First-principles data

- AlNi2Sr2 in Immm, #71: r2SCAN calculated band gap 0.0 eV
- Hf2N2Se in P63/mmc, +0.8% biaxial strain in the (0001) plane: mBJ calculated band gap 1.5 eV